With DFT-r2SCAN, we obtain for Ta5CrFe4 (No. 123) an interband ε2 (3 eV) of 21 and an interband ε2 (5 eV) of 15. With DFT-r2SCAN, we obtain for FeNi2Ir (No. 123) an interband ε2 (3 eV) of 18 and an interband ε2 (5 eV) of 5.5.